- the reaction Ru(C2H5)Cp(CO)* → Ru(C2H5)(CO)* + (Cp)* on Ru(10-11): rev-vdW-DF2 (remark: this method missed its lab check; a bond is so stretched that an adsorbate may be little more than its pieces; the barrier may be far too high, as the path may not begin at the reactant's lowest pose; the path may not begin at the reactant's pose) barrier height from the adsorbed reactant to the transition state 0.91 eV
- CHCCCHO(ads) → CCCHO(ads) + CH(ads) on Mo(110): optB88-vdW//rev-vdW-DF2 (remark: the same calculation in rev-vdW-DF2 missed its lab check) barrier height from the adsorbed reactant to the transition state 0.71 eV
- decomposition of surface-bound Si2H6 to surface-bound SiH3SiH2 and H on Rh(111) with 4.0 coadsorbed Cl atoms per nm², surface cell area 1.01 nm²: RPBE//rev-vdW-DF2 (remark: it may split as it lands; the saddle is mainly another motion than the bond's breaking; the reactant is unbound in this method, so this means little) barrier height from the adsorbed reactant to the transition state 0.09 eV
- CHF2(ads) → CF2(ads) + H(ads) on the Ir(211) surface: rev-vdW-DF2 (remark: this method missed its lab check; the saddle is mainly another motion than the bond's breaking) barrier height from the adsorbed reactant to the transition state 0.21 eV